Formula, Symmetry, Theory, E_f [eV per atom]
KNa5Se3, Cmcm, r2SCAN+rVV10, -1.22
Ta₅Ru₆Zn, "Cmmm, orthorhombic", r²SCAN, -0.42
Cu₅Te₆, "C2/m, monoclinic", r²SCAN, 0.02
Zr₃AlC, "Pm-3m, cubic", r²SCAN, -0.60